Simulation summary

When an O atom (of a hydroxyl; neighbours Ga at 1.92 Å (which has 5 O), In at 2.08 Å (5 O); H at 0.980 Å; 0.98 Å from the defect) at interstitial H (charge +1; as a hydroxyl; nearest metals Zn at 2.3 Å, Ga at 2.5 Å, In at 2.6 Å, In at 3.4 Å and In at 3.4 Å) in amorphous 4:1:1 indium-gallium-zinc oxide (broadened by 1 eV, energy scale aligned to the experimental peak of ZnO) is calculated with r2SCAN with a full core hole (remark: not checked against measurements; a learned potential made the glass; includes a lasting rearrangement of the glass), the absorption cross-section at the only O K-edge peak is 1.20 Mb. We ran r2SCAN meta-GGA on a defect pair of boron substituting for carbon and boron substituting for silicon in 4H-SiC in P63mc, hexagonal (4H polytype, charge -1, Cs symmetry, atom: the defect's B nearest to Si, with 3 Si and 1 B as neighbours) and found that its largest wavenumber from the one-atom partial Hessian (rest of the lattice frozen) is 779 1/cm, its Einstein wavenumber along the intermediate principal axis (all other atoms fixed) is 770 1/cm and its lowest principal Einstein frequency of the atom with the rest of the lattice held fixed is 538 1/cm.